First-principles data

compound, symmetry, system, theory, remark, result
ordered Hg0.5Zn0.5Se, Cm, -, PET-MAD-S 1.6 (machine-learned potential), without LO-TO splitting, top optical phonon 212 cm⁻¹
In8P5As2Sb, Amm2, "neutral missing In atom (site 2 of 4), 32-atom cell, from the pure elements", r2SCAN meta-GGA, doubtful, defect formation energy 2.69 eV
GaBNP, P3m1, "(11-20) surface, 7.9 Å film", MS0, doubtful: it includes the strain energy of another functional's geometry, surface energy 1.07 J/m²
AlInAsSb, Pmn2_1, "(100) surface, 6.5 Å film", SG4, -, theoretical smallest direct gap 1.160 eV
RhIrMnHf, F-43m, "(110) surface, 6.6 Å film", HISS, doubtful: it includes the strain energy of another functional's geometry, surface energy 2.36 J/m²
WTi4, P2_1/m, "(010) surface, 9.1 Å film", optPBE-vdW, doubtful: it includes the strain energy of another functional's geometry, surface energy 2.02 J/m²
GaCuPd6, P4/mmm, "neutral N at an interstitial site, 32-atom cell, from the pure elements", r²SCAN+D3(BJ)-ATM, -, defect formation energy 1.88 eV
YNbAsO, P4/nmm, "(100) surface, 3.9 Å film", HSE06 hybrid DFT, -, theoretical band gap 0.00 eV
PtCoFe2, P-6m2, -, DFT (PBEsol), -, lattice constant a 2.638 Å; lattice constant c 8.189 Å
Ba5Bi2P, P-1, -, r²SCAN+rVV10, -, density of states within about 0.4 eV of the Fermi level 0.567 states/eV per atom
AgPdPt2Sc4, R-3m, "neutral Pt-on-Pd antisite, 32-atom cell, from the pure elements", PET-OMat-S (machine-learned potential), -, defect formation energy -0.61 eV
ZrTi2CrN4, I4/mmm, "neutral missing Zr atom, 32-atom cell", AM05, -, density of states within about 0.4 eV of the Fermi level 0.389 states/eV per atom; spin polarisation near the Fermi level 9.73 %; largest spin moment on one atom 2.581 μB